Computed values

formula	space group	functional	remark	top zone-centre optical mode [1/cm]
Cr2Pt	Fd-3m	AM05	without LO-TO splitting	295